First-principles data

- NaLaCd4P4 [P2/m, #10]: DFT (PBEsol) lattice constant a 7.017 Å, lattice constant b 4.289 Å, lattice constant c 7.411 Å, density 5.476 g/cm³, mean distance to the nearest neighbour 2.668 Å, β of the conventional cell 90.54 °
- SiO2 [Cc], (010) surface, 8.7 Å film: PBE+D3 (remark: doubtful: it includes the strain energy of another functional's geometry) surface energy 1.83 J/m2; vs measured: SiO2 (phase not stated): mean surface energy 0.307 J/m² (silica)
- Li3NbS4 [P-43m, #215], lithium-site silver, 1 in every 12 substituted: DFT (r2SCAN) (remark: doubtful) change in volume per atom -0.299 %
- KTiPBr [R3m, #160], (11-20)-oriented surface, thickness t = 3.8 Å: DFT (PBEsol) electron affinity 2.84 eV
- 2H-SiC [P6_3mc, #186], (11-20)-oriented surface, hydrogen-terminated film, 4.6 Å thick: DFT (PBEsol) electron affinity 1.99 eV
- Sc3In2Ga3BAl3N12 [P3, #143]: BLYP (remark: doubtful: it includes the strain energy of another functional's geometry) formation energy -1.05 eV/atom
- Pb4SnSe3Te2 [R3m, #160], (11-20)-oriented surface, thickness t = 8.9 Å: HSEsol calculated smallest direct gap 1.488 eV
- Pb2Bi2Te5 [Cm], Sn substituting for Bi (site 2 of 2), 1 in 8: DFT (PBEsol) lattice constant a 14.02 Å, lattice constant b 6.313 Å, lattice constant c 9.892 Å, mean distance from the doped site to its 6 nearest neighbours 3.109 Å, change in volume per atom -0.966 %
- NiAg3 [Pm-3m, #221], (111)-oriented surface, thickness t = 4.5 Å: PET-OMAD-S (machine-learned potential) surface energy 1.16 J/m2
- Cd6S5Se [P-3m1, #164]: PBE+D3 (remark: doubtful) density of states within about 0.4 eV of the Fermi level 0.081 states/eV per atom
- AgAlTe2 [R3m], Pb substituting for Al, 1 in 7: DFT (PBE) substitution energy -0.16 eV
- MgZn3S2Se2 [P3m1], (11-20) surface, 8.0 Å film: MACE-MPA-0 (machine-learned potential) surface energy 0.31 J/m2